Simulation summary

| Compound | Space group | Case | Theory | Electronic DOS in a window of about ±0.4 eV centered on the Fermi energy [states/eV per atom] |
|---|---|---|---|---|
| Al$_{3}$CoTa$_{2}$ | R-3m, #166 | point defect Hf$_\text{Ta}$, 1 in every 8 substituted | r2SCAN | 0.718 |